First-principles data

[r2SCAN+rVV10] pseudomorphic Ag overlayer on W(110) at 1 ML coverage (remark: the clean slab's structure differs between functionals; the added element's arrangement is assumed): d-band centre of top-layer Ag relative to the Fermi level = -4.52 eV
[r2SCAN+rVV10] Ag(110) slab: d-band centre of top-layer Ag relative to the Fermi level = -4.32 eV